First-principles data

According to r2SCAN+U, Al2MnBeO6 in P-1, triclinic has a maximum local magnetic moment of 2.49 μ_B and a lowest energy among non-FM spin configurations, referenced to FM of -17 meV per magnetic atom. At the PBE level, Ru5Sm in P6/mmm, hexagonal shows a modulus of rigidity of 42.1 GPa and a Young's modulus of 118 GPa.